Computed values

Formula	Symmetry	System	Functional	Remark	Result
Ni2PtI9	P3	-	PBEsol	-	density of electronic states g(E) within roughly 0.4 eV on either side of the Fermi level 0.931 states/eV per atom; electron spin polarization in an energy window around EF -8.08 %; maximum spin magnetic moment on a single atom 0.635 Bohr magnetons
rhombohedral SnAg₅	R32	lead replacing tin (Pb_Sn), x_Pb = 25%	r²SCAN+SOC	-	density of electronic states g(E) within roughly 0.4 eV on either side of the Fermi level 0.279 states/eV per atom
tetragonal In₅RhYb	P4/mmm	neutral vacancy on the rhodium sublattice (V_Rh), 28-atom supercell	PBEsol	doubtful: the average over energy may be far from the value at the Fermi level itself, and can even change the other way	density of electronic states g(E) within roughly 0.4 eV on either side of the Fermi level 1.321 states/eV per atom
LaGaAl3	I4mm	-	HSE06	-	density of electronic states g(E) within roughly 0.4 eV on either side of the Fermi level 0.400 states/eV per atom
NiIn2Te4	I-4	neutral In vacancy (site 2 of 2), 35-atom cell	LDA	-	density of electronic states g(E) within roughly 0.4 eV on either side of the Fermi level 0.739 states/eV per atom
trigonal Ni₃Pd₄Co₇	P3m1	-	PBEsol+SOC	-	density of electronic states g(E) within roughly 0.4 eV on either side of the Fermi level 1.183 states/eV per atom; maximum spin magnetic moment on a single atom 1.809 Bohr magnetons; max. abs. orbital moment on a single atom 0.093 Bohr magnetons
Rh2PdAl3	P4/mmm	Au substituting for Pd, 1 in 4	PBEsol	-	density of electronic states g(E) within roughly 0.4 eV on either side of the Fermi level 0.315 states/eV per atom
A15 Nb3Si	Pm-3n	-	r²SCAN+D3(BJ)-ATM	-	density of electronic states g(E) within roughly 0.4 eV on either side of the Fermi level 1.020 states/eV per atom
rhombohedral Sb	R-3m	Fe substituting for Sb, 1 in 32	BEEF-vdW	-	density of electronic states g(E) within roughly 0.4 eV on either side of the Fermi level 0.371 states/eV per atom
hexagonal pentatitanium trisilicide (Ti₅Si₃)	P6₃/mcm	indium replacing titanium (In_Ti) (15-fold site), 1-in-20 replacement	r2SCAN	-	density of electronic states g(E) within roughly 0.4 eV on either side of the Fermi level 0.656 states/eV per atom
monoclinic SnTi₂TaS₈	C2/m	neutral vacancy on the sulfur sublattice (V_S) (site 2 of 4), 24-atom supercell	rev-vdW-DF2	-	density of electronic states g(E) within roughly 0.4 eV on either side of the Fermi level 0.564 states/eV per atom
Ta5MoIr6	Cm	middle pair	PBEsol	-	density of electronic states g(E) within roughly 0.4 eV on either side of the Fermi level 0.724 states/eV per atom